A Ga atom (neighbours O at 1.83, 1.83, 1.86 and 1.88 Å; nearest metal Ga at 3.14 Å; 4.22 Å from the defect) at an O vacancy (charge +1; the missing O was bonded to 3 Ga; nearest metals Ga at 1.9 Å, Ga at 2.1 Å, Ga at 2.9 Å, Ga at 3.0 Å and Zn at 3.5 Å) in amorphous Ga-Zn oxide (Ga:Zn = 5:1) was studied in LAK on r2SCAN geometries (remark: not checked against measurements; a learned potential made the glass; the isotropic part lacks core polarization; this form is never the stable one in HSE06), where its isotropic component of the ⁶⁹Ga hyperfine coupling tensor equals 47.0 MHz, its smallest-magnitude ⁶⁹Ga A-tensor principal value equals 44.8 MHz, its ⁶⁹Ga hyperfine coupling Ayy (intermediate-magnitude principal value) equals 45.0 MHz and its gallium-69 principal hyperfine parameter A of largest magnitude equals 51.2 MHz.
A Ga atom (neighbours O at 1.84, 1.84, 1.85 and 1.87 Å; nearest metal Ga at 3.06 Å; 4.77 Å from the defect) at an O vacancy with one H 3.1 Å away (charge 0; as a hydroxyl; the missing O was bonded to 1 In and 2 Ga; the metals nearest to the vacant site are Ga at 1.5 Å, Ga at 1.5 Å, Ga at 3.0 Å, In at 3.0 Å and In at 3.4 Å) in amorphous indium gallium oxide with an atomic In:Ga ratio of 1:5 was studied in LAK on r2SCAN geometries (remark: not checked against measurements; a learned potential made the glass; the isotropic part lacks core polarization; this form is never the stable one in HSE06), where its isotropic component of the ⁶⁹Ga hyperfine coupling tensor equals 133 MHz, its smallest-magnitude ⁶⁹Ga A-tensor principal value equals 130 MHz, its ⁶⁹Ga hyperfine coupling Ayy (intermediate-magnitude principal value) equals 131 MHz and its gallium-69 principal hyperfine parameter A of largest magnitude equals 139 MHz.
A Ga atom (neighbours O at 1.83, 1.88 and 1.90 Å; nearest metal Ga at 2.72 Å; 1.77 Å from the defect) with the most spin in its sphere at an O vacancy holding one H (charge 0; as H on metal; the missing O was bonded to 2 Ga and 2 Zn; nearest metals Ga at 1.8 Å, Ga at 2.0 Å, Zn at 2.1 Å, Zn at 2.7 Å and Zn at 2.8 Å) in amorphous gallium zinc oxide with an atomic Ga:Zn ratio of 2:1 was studied in LAK on r2SCAN geometries (remark: not checked against measurements; a learned potential made the glass; the isotropic part lacks core polarization; this form is never the stable one in HSE06), where its isotropic component of the ⁶⁹Ga hyperfine coupling tensor equals 3080 MHz, its smallest-magnitude ⁶⁹Ga A-tensor principal value equals 2998 MHz, its ⁶⁹Ga hyperfine coupling Ayy (intermediate-magnitude principal value) equals 3000 MHz and its gallium-69 principal hyperfine parameter A of largest magnitude equals 3241 MHz.
The metal with the most spin at an O vacancy holding one H (charge 0; with one electron trapped on metals) in amorphous gallium zinc oxide with an atomic Ga:Zn ratio of 1:2 was studied in HSE06 on r2SCAN geometries (remark: not checked against measurements; a learned potential made the glass; this method's Ga and In couplings were 30 to 70% too small in two measured radicals; the isotropic part lacks core polarization; such forms are almost never the stable ones; most sites may ionize in a larger cell), where its mean isotropic ⁶⁹Ga HFC over 16 sites where that is Ga equals 2318 MHz, its isotropic ⁶⁹Ga hyperfine coupling, lowest of 16 sites where that is Ga equals 1173 MHz, its maximum isotropic ⁶⁹Ga HFC over 16 sites where that is Ga equals 3328 MHz and its 1σ dispersion of A_iso(⁶⁹Ga) among 16 sites where that is Ga equals 664 MHz.
Within LAK on r2SCAN geometries, a Ga atom (neighbours O at 1.85, 1.89 and 1.98 Å; nearest metal Ga at 3.14 Å; 2.42 Å from the defect) with the most spin in its sphere at an O vacancy with one H 3.4 Å away (charge 0; as H on metal; the missing O was bonded to 3 Ga; the metals nearest to the vacant site are Ga at 2.2 Å, Ga at 2.4 Å, Ga at 2.6 Å, Ga at 3.1 Å and Ga at 3.3 Å) in non-crystalline Ga2O3 (remark: not checked against measurements; a learned potential made the glass; the isotropic part lacks core polarization; this form is never the stable one in HSE06) is found to have an isotropic component of the ⁶⁹Ga hyperfine coupling tensor of 4605 MHz, a smallest-magnitude ⁶⁹Ga A-tensor principal value of 4517 MHz, a ⁶⁹Ga hyperfine coupling Ayy (intermediate-magnitude principal value) of 4519 MHz and a gallium-69 principal hyperfine parameter A of largest magnitude of 4779 MHz.
Within HSE06 on r2SCAN geometries, a Ga atom (neighbours O at 1.84, 1.85, 1.85 and 1.89 Å; nearest metal Zn at 3.19 Å; 4.93 Å from the defect) at an O vacancy holding one H (charge 0; as H on metal; the missing O was bonded to 1 Ga and 3 Zn; nearest metals Zn at 1.8 Å, Zn at 1.9 Å, Ga at 1.9 Å, Ga at 2.9 Å and Zn at 3.0 Å) in amorphous gallium zinc oxide with an atomic Ga:Zn ratio of 1:1 (remark: not checked against measurements; a learned potential made the glass; it may ionize in a larger cell; this method's Ga and In couplings were 30 to 70% too small in two measured radicals; the isotropic part lacks core polarization; this form is never the stable one in HSE06) is found to have an isotropic component of the ⁶⁹Ga hyperfine coupling tensor of 161 MHz, a smallest-magnitude ⁶⁹Ga A-tensor principal value of 156 MHz, a ⁶⁹Ga hyperfine coupling Ayy (intermediate-magnitude principal value) of 157 MHz and a gallium-69 principal hyperfine parameter A of largest magnitude of 168 MHz.
Within HSE06 on r2SCAN geometries, a Ga atom (neighbours O at 1.83, 1.83, 1.86 and 1.87 Å; nearest metal In at 2.97 Å; 3.98 Å from the defect) at an O vacancy holding one H (charge 0; as H on metal; the missing O was bonded to 1 In and 2 Ga; nearest metals Ga at 1.7 Å, In at 2.2 Å, Ga at 2.9 Å, Ga at 3.2 Å and Ga at 3.6 Å) in amorphous In-Ga-Zn-O (In:Ga:Zn = 1:4:1) (remark: not checked against measurements; a learned potential made the glass; it may ionize in a larger cell; this method's Ga and In couplings were 30 to 70% too small in two measured radicals; the isotropic part lacks core polarization; this form is never the stable one in HSE06) is found to have an isotropic component of the ⁶⁹Ga hyperfine coupling tensor of 116 MHz, a smallest-magnitude ⁶⁹Ga A-tensor principal value of 113 MHz, a ⁶⁹Ga hyperfine coupling Ayy (intermediate-magnitude principal value) of 113 MHz and a gallium-69 principal hyperfine parameter A of largest magnitude of 122 MHz.
Within LAK on r2SCAN geometries, the metal with the most spin at an O vacancy holding one H (charge 0; with one electron trapped on metals) in amorphous In-Ga-Zn oxide (In:Ga:Zn = 1:3:2) (remark: not checked against measurements; a learned potential made the glass; the isotropic part lacks core polarization; such forms are almost never the stable ones; some sites may ionize in a larger cell; some sites have a separate and much higher structure than the next lower charge's) is found to have a mean isotropic ⁶⁹Ga HFC over 17 sites where that is Ga of 2243 MHz, an isotropic ⁶⁹Ga hyperfine coupling, lowest of 17 sites where that is Ga of 567 MHz, a maximum isotropic ⁶⁹Ga HFC over 17 sites where that is Ga of 4061 MHz and a 1σ dispersion of A_iso(⁶⁹Ga) among 17 sites where that is Ga of 989 MHz.